HSE06 predicts that SnGe3Si8 in P3m1, #156 (remark: doubtful: it includes the strain energy of another functional's geometry) has a formation energy of 0.07 eV/atom.